Computed values

At the PET-MAD-S 1.6 (machine-learned potential) level, GaAlCaSe$_{4}$ (I$\bar{4}$, no. 82) (remark: without LO-TO splitting) shows a highest zone-center phonon of 363 cm-1. According to revPBE, anosovite-type Ta$_{3}$N$_{5}$ has a hole mass (harmonic mean over directions) of 0.561 m_e. At the rVV10 level, SnPS$_{3}$ (Pc, no. 7) shows an electron effective mass of 0.50 m_e. According to GGA-PBE, Ni$_{4}$PtMn$_{2}$Fe (P4mm, no. 99) has a calculated band gap of 0.00 eV. According to PET-OMat-S (machine-learned potential), TaSi2C3 (P3m1) (+1% biaxial strain in the (0001) plane, other dimensions held) has an energy relative to the unstrained cell of 3.520 meV/atom and a mean in-plane stress, positive in tension of 4.649 GPa. At the r²SCAN+D4 level, Mg (Fm-3m) shows an elastic constant C44 of 29.86 GPa, a Poisson's ratio (Hill average) of 0.320, a longitudinal speed of sound in a polycrystal of 5.833 km/s, a transverse speed of sound in a polycrystal of 3.003 km/s and an elastic Debye temperature of 354.5 K. Measurements on Mg (A3, P63/mmc) find a Poisson's ratio of 0.291 (298 K). Measurements on Mg (P63/mmc) find a longitudinal speed of sound of 5.78 km/s (polycrystal, 293 K), a transverse speed of sound of 3170 m/s, or 3.17 km/s and a Debye temperature of 400 K (calorimetric, low-temperature limit). According to EAM (force field), Au$_{2}$PdPt (P2/m, no. 10) (+1.5% axial strain in the [001] direction) has an energy relative to the unstrained cell of 0.960 meV/atom and a uniaxial stress, positive in tension of 1.278 GPa. According to optB88-vdW, PdPtSe$_{4}$ (P2$_{1}$/c, no. 14) (biaxially strained by +1% in the (001) plane) has a volume of 23.7 Å³/atom.